DFT results

Sc substituting for Al at the coincidence interface of Al$_{3}$Sc(111) with Ta-terminated WC-type TaN(0001), Al-site antisite (3.6 Å from the interface plane, one per 0.87 nm²), 1:4 commensurate cells, misorientation 0°, TaN strains -1.6% and -1.6%; DFT-r2SCAN (remark: not checked against measurements; an idealized interface, with no sites tried inside the TaN); ΔE$_{seg}$ from a substitutional site in bulk Al$_{3}$Sc (negative = attractive) 0.17 eV
amorphous InGaZnO4, O atom (bonded to 1 In, 1 Ga and 1 Zn; 3.42 Å from the defect) at an O vacancy (charge +2; the missing O was bonded to 2 In and 2 Zn; nearest metals Zn at 2.1 Å, In at 2.3 Å, In at 2.4 Å, Zn at 2.6 Å and Ga at 3.2 Å); DFT-r2SCAN (remark: such values missed their lab check; a learned potential made the glass); ¹⁷O quadrupolar coupling constant C_Q 5.05 MHz; EFG asymmetry parameter η 0.52
amorphous SiO2 with one OH group to six Si (modelled as Si36O75H6), reaction Si-O + NH3 → Si-NH2 + H-O of one molecule with one Si-O bond, lowest found in a search over such bonds; PBE0-D3(BJ) on r2SCAN+rVV10 geometries (remark: barely checked against measurements; the glass is a bond-switching model; probably about 0.2 eV too low, to judge by coupled cluster on molecules); transition-state energy relative to the gas-phase molecule and pristine glass 0.24 eV
elementary step Ti(C$_{2}$H$_{5}$)F$_{3}$* + * → Ti(C$_{2}$H$_{4}$)F$_{3}$* + H* on Al$_{3}$Ti(110) with Al termination; r2SCAN+rVV10//rev-vdW-DF2 (remark: the same calculation in rev-vdW-DF2 missed its lab check; the barrier may be too low, as DFT didn't follow the whole path); transition-state energy relative to the adsorbed reactant 0.76 eV
a free-standing (111) film of 5 cation layers cut from polar orthorhombic (Pca21) Hf0.5Zr0.5O2, polar axis c, Hf and Zr in alternate planes, with 3 H2O taken up on each face and 1 × (H⁺ taken off on the positive face and H⁺ added on the negative face) per 45 Å² cell; one-shot HSE06 on r2SCAN+rVV10 orbitals and geometries (remark: not checked against measurements); specific surface energy (mean of both faces, relative to the crystal and free H2O at 0 K) 0.08 J m⁻²; ΔE vs. bulk m-phase (P21/c) and free H$_{2}$O at 0 K 89.8 meV per cation; parent bulk phase energy with the monoclinic (P21/c) bulk set to zero 66.1 meV per cation; E$_{ads}$(H$_{2}$O) per cell vs. the bare slab (negative = favourable) -6.865 eV
aqueous [Fe(OH)(H2O)5]²⁺, octahedral, sextet; ωB97M-V/SMD//B3LYP-D4 with no outer waters; WBI(Fe–OH) 0.73; WBI_min(Fe–OH2) 0.16; largest Fe–water Wiberg bond order 0.22
the reaction H2O* + O* → 2 OH* on Si-terminated Mo5Si3(110); optB88-vdW//rev-vdW-DF2 (remark: the same calculation in rev-vdW-DF2 missed its lab check); reaction barrier referenced to the separately adsorbed reactants 0.46 eV
surface reaction CH$_{3}$N(CH$_{2}$)CH$_{3}$_ads → N(CH$_{3}$)$_{2}$_ads + CH$_{2}$_ads on Al$_{3}$Ta(110), Al termination; RPBE//rev-vdW-DF2 (remark: not checked against measurements); energy of reaction with all species adsorbed separately -0.38 eV
zinc-blende InP (F-43m, cubic), P-site Sn (Sn$_{\mathrm{P}}$), defect charge -1, carrier-phonon scattering not included; HSE06 (partly with r2SCAN force constants) + T-matrix and Boltzmann transport (remark: the same calculation in r2SCAN missed its lab check on dopants that give free carriers; the defect's scattering is probably a little low); defect concentration n$_{d}$ that lowers κ$_{L}$ by 10% at 300 K 1.6e+18 cm^-3; defect concentration n$_{d}$ that lowers κ$_{L}$ by 50% at 300 K 4.2e+19 cm^-3
freestanding ZrO$_{2}$ membrane with (101) faces and 8 cation layers, derived from the polar oIII polymorph (Pca2_1), spontaneous polarization along c, (1×2) supercell, 1 O²⁻/74 Å² shifted from the − face to the + face; r2SCAN+rVV10 (remark: not checked against measurements); mean M–(μ_2-O) bond distance on the face with negative bound charge 2.03 angstrom; mean net atomic charge from Bader analysis for oxygen bonded to 2 cations on the face at the negative end of the polarisation -1.28 e; mean M–(μ_3-O) bond distance on the face with negative bound charge 2.14 angstrom; mean net atomic charge from Bader analysis for oxygen bonded to 3 cations on the face at the negative end of the polarisation -1.32 e
bare (110) face of tungsten, reaction Ru(PhEt)(Et-chd) → C16H21Ru* + H* (by C-H scission; Ru(PhEt)(Et-chd) = (1-ethyl-1,4-cyclohexadiene)(ethylbenzene)ruthenium), 1.13 nm² supercell; rev-vdW-DF2//r2SCAN+rVV10 (remark: not checked against measurements); reaction energy before product desorption, relative to the separated reactants -5.32 eV
gas-phase dissociative electron attachment e⁻ + GeMe3(tBu) → GeMe3 + tBu⁻; ωB97M-V//ωB97X-D3(BJ) (remark: not checked against measurements); thermodynamic energy threshold E$_{thr}$ at 0 K 3.22 eV
amorphous Al2O3 with 7.2 OH per nm², reaction O-H* + MoCl5 → O-MoCl4* + HCl at a full inhibitor layer of CF3C2H4SH (bound by CF3C2H4SH + OH* → C3H4SF3* + H2O; 2.7 per nm²), 1.11 nm² cell; r2SCAN+rVV10 (remark: not checked against measurements; one patch of a glass that a learned potential made; other bonds change too; the slab has a lower form); energy of the separated products relative to the separated reactants -0.38 eV
gaseous [LiH]2, name: lithium hydride dimer; binary-encounter-Bethe (BEB) theory on Hartree-Fock orbitals with an ωB97M-V threshold (remark: not checked against measurements); electron-impact total ionization cross section (TICS) at 70 eV 5.13 Å²; electron-impact total ionization cross section (TICS) at 100 eV 4.50 Å²; electron-impact total ionization cross section (TICS) at 200 eV 3.13 Å²; electron-impact total ionization cross section (TICS) at 500 eV 1.68 Å²; electron-impact total ionization cross section (TICS) at 1000 eV 0.987 Å²
bis(bis(trimethylsilyl)amido)germanium adsorbed on α-cristobalite SiO2(101) with 4.9 single silanols per nm², non-dissociative adsorption, θ = 0.61 nm⁻²; r2SCAN+rVV10; closest nonbonded contact between adsorbate Ge and surface H 2.63 angstrom; largest Ge-N bond length change, adsorbed minus free molecule -0.012 angstrom; largest Si-C bond length change, adsorbed minus free molecule 0.012 angstrom
N vacancy near the interface of pseudomorphic Al$_{0.25}$Ga$_{0.75}$N on GaN(0001), 4.1 Å into the Al0.25Ga0.75N from interface 2, the N face, (000-1), of GaN against Al0.25Ga0.75N, at a site bonded to 1 Al + 3 Ga; DFT-r2SCAN (remark: one site in one model; one charge is only metastable; the same calculation in HSE06 missed its lab check); +3/+2 trap level above the GaN valence band edge -0.13 eV; +3/+1 trap level above the GaN valence band edge -0.14 eV; +2/+1 trap level above the GaN valence band edge -0.15 eV; +1/0 trap level above the GaN valence band edge 2.43 eV; 0/-1 trap level above the GaN valence band edge 2.71 eV
gas-phase EI fragmentation AsCl$_{2}$(NCO) + e⁻ → [AsCl(NCO)]⁺ + Cl + 2e⁻; ωB97M-V//ωB97X-D3(BJ) (remark: not checked against measurements); thermodynamic energy threshold E$_{thr}$ at 0 K 11.49 eV
gas-phase reaction V(OiPr)4 + NH3 → V(NH2)(OiPr)3 + iPrOH; PBE0-D3(BJ) (remark: not checked against measurements); ΔH_298K for the reaction 52.0 kJ mol⁻¹; entropy of reaction, ΔS$_{rxn}$ (T = 298 K, P = 1 bar) 39 J/(mol K)
AlP (F-43m), perfect 60° dislocation, Burgers vector 1/2⟨110⟩, line along ⟨110⟩, glide plane (111), core structure: shuffle set, with a fivefold column, dipole array with cores 18 Å apart; DFT-r2SCAN (remark: not checked against measurements); dislocation line energy (core + elastic), average of the Al and P cores 1.294 eV/Å; pre-logarithmic factor of the dislocation elastic energy 0.482 eV/Å; average excess volume per unit length of the Al-core and P-core dislocations -2.2 Å³/Å
aqueous cleavage of the Sn-O bond of Sn(OH)3-OSn(OH)2CH3 (a cluster model of a tin-oxo resist) by HF with H3O⁺, via initial addition of the incoming ligand to the metal, 1 M etchant as a preformed complex, 3 added explicit waters; LC-ωPBE-D3(BJ)/SMD//B3LYP-D4 (remark: this method missed its lab check; the change with temperature is unreliable; the metal has fewer neighbors than in many solids, so may react far more easily than its film; the metal may hold too few waters; ωB97M-V's barriers on metals are below measured ones; forms with a further bridge, which can be much lower, were left out); log10 of the reaction rate per bond in 1/s from the Eyring equation at 80 °C with the preassociated etchant complex at 1 M 6.0
Ru(cyclo[CCHCHCHCH]) adsorbed on Ru(0001) precovered with 3.9 CN per nm², surface cell area 1.02 nm²; optB88-vdW//rev-vdW-DF2 (remark: the same calculation in rev-vdW-DF2 missed its lab check on clean surfaces); formation energy w.r.t. Ru(s) + CH$_{4}$(g) + H$_{2}$(g) 5.21 eV
amorphous multicomponent oxide with In, Ga and Zn cations in a mole ratio of 5:1:3, Zn atom (bonded to 5 O at 2.01 to 2.14 Å), defect-free quenched configuration #2; r2SCAN with semicore states (remark: such values missed their lab check; a learned potential made the glass); nuclear quadrupole coupling constant C_Q of ⁶⁷Zn 17.1 MHz
PtSi (Pnma), free-standing 0.56 nm thick (100) film, 8 atomic layers, both faces Si-terminated and cut 0.96 Å above the next Pt layer; RPBE on rescaled r2SCAN geometries; density of states at the Fermi level 0.662 states/(eV atom)
elementary step CH$_{3}$OH* + * → CH$_{2}$OH* + H* on CoSi$_{2}$(111) with Si termination; r2SCAN+rVV10//rev-vdW-DF2 (remark: not checked against measurements); energy of reaction with all species adsorbed separately 0.08 eV